Computed values

Al2AgO3Br (Cm)
functional: HSE06
mean electron mass: 0.36 m_e

AuSc3O6 (P-1)
functional: SOGGA11
mean electron mass: 1.87 m_e

Be5CdS5Se (P3m1)
functional: HSE06
remark: doubtful
mean electron mass: 0.85 m_e

AgAsO3 (C2/m)
functional: r²SCAN+D4
mean electron mass: 0.29 m_e